Simulation summary

According to rev-vdW-DF2, the reaction Al(Me-amd)(C2H5)2* → Al(Me-amd)(C2H5)* + C2H5* on Al-terminated RuAl(100) (Me-amd: N,N'-dimethylacetamidinate) (remark: this method puts whole depositions too far uphill) has a reaction energy with each species adsorbed separately of 0.03 eV.
According to r²SCAN+rVV10//rev-vdW-DF2, splitting of chemisorbed AlHI₂ into adsorbed AlI₂ and a hydrogen adatom on Al-terminated Al₃Ta(110) (remark: this method puts whole depositions too far uphill) has a reaction energy with each species adsorbed separately of 0.75 eV.
According to RPBE//rev-vdW-DF2, NH₃* → NH₂* + H* on Al/Rh-terminated RhAl(110) (remark: not checked against measurements) has a reaction energy with each species adsorbed separately of 0.07 eV.
According to optB88-vdW//r²SCAN+rVV10, the reaction [C2H5O]* + Mo(NtBu)2(NMe2)2 → NMe2* + [C2H5O]Mo(NtBu)2(NMe2) (Mo(NtBu)2(NMe2)2 = bis(tert-butylimido)bis(dimethylamido)molybdenum) at a full inhibitor layer of ethanol (bound by EtOH → C2H5O* + ½ H2; 6.7 per nm²), less one molecule per cell, on bare W(110) slab (1.48 nm² surface unit cell) (remark: not checked against measurements; the reference layer relaxed to a lower form; the separated products may be too high) has a ΔE_r for non-interacting reactants going to non-interacting products of 0.99 eV.
At the r²SCAN+rVV10//rev-vdW-DF2 level, splitting of chemisorbed SiH₃F into adsorbed SiH₂F and a hydrogen adatom on Si-terminated Mo₃Si(110) (remark: not checked against measurements) shows a reaction energy with each species adsorbed separately of 0.41 eV.
According to optB88-vdW//rev-vdW-DF2, ring opening of adsorbed cyclo[CCHCHCHCH] to CHCHCHCHC* on Ir(211) (remark: not checked against measurements) has a reaction energy with each species adsorbed separately of -0.29 eV.
At the r²SCAN+rVV10//rev-vdW-DF2 level, the elementary step *SiClN(C(CH₃)(NCH(CH₃)₂))(CH(CH₃)₂) → *iPr-amd + *SiCl on NiSi(111) (Ni/Si-terminated) (iPr-amd: N,N'-diisopropylacetamidinate) (remark: not checked against measurements; the surface itself rearranges) shows a reaction energy with each species adsorbed separately of -0.90 eV.
According to rev-vdW-DF2//r²SCAN+rVV10, the reaction Ru(tmm)(CO)3 → Ru(tmm)(CO)2* + CO* (Ru(tmm)(CO)3 = tricarbonyl(trimethylenemethane)ruthenium) at a full inhibitor layer of trichloro(propyl)silane (bound by Si(nPr)Cl3 → SiC3H7Cl2* + Cl*; 1.7 per nm²), less one molecule per cell, on TiN (100), bare (1.78 nm² surface unit cell) (remark: not checked against measurements; its electronic state is in doubt) has a reaction energy before product desorption, relative to the separated reactants of -0.63 eV.
At the RPBE//rev-vdW-DF2 level, the reaction cyclo[C(C)CCHCHCHCH]* + O* → cyclo[C(C)CCCHCHCH]* + OH* on Ru(10-15) (remark: not checked against measurements) shows a reaction energy with each species adsorbed separately of 0.72 eV.
At the r²SCAN+rVV10 level, the reaction O-H* + WF6 → O-WF5* + HF (first ligand exchange) on hydroxylated ZnO (wurtzite) (0001), 5.6 bridging OH/nm^2 (surface cell area 1.08 nm²) (remark: not checked against measurements; the polar slab has an unscreened field) shows an energy change on going from the separated reactants to the separated products of -1.65 eV, an E(separated products, best site found) − E(separated reactants) of -1.74 eV, a reaction energy from separated reactants to adsorbed products, before desorption of -2.51 eV and an E_des of the gaseous product of 0.86 eV.
According to r²SCAN+rVV10, the reaction BuSH → SH* + C4H9* (BuSH = butanethiol) on bare Ta(110) slab (1.23 nm² surface unit cell) (remark: not checked against measurements) has a reaction energy from the separated reactants to the adsorbed products, with the surface annealed of -4.33 eV.
According to r²SCAN+rVV10//rev-vdW-DF2, the elementary step HCHO* → HCO* + H* on Si-terminated MoSi₂(101̄1) (hexagonal phase) (remark: not checked against measurements) has a reaction energy with each species adsorbed separately of 0.15 eV.